{"compound": "a free-standing (101) film of 6 cation layers cut from tetragonal (P42/nmc) ZrO2", "system": "indexed on a 3.6 × 3.6 × 5.2 Å cell, bare, doped with 1 Nb for Zr and 1 N for O per 45 Å² cell, dopants in the middle layers", "method": "LDA on r2SCAN+rVV10 geometries", "remark": "not checked against measurements", "solution energy of Nb taking up monoclinic NbON and giving off monoclinic ZrO2 [eV per Nb]": 0.705, "absolute difference in vacuum-level step between the doped and undoped films [eV]": 0.06}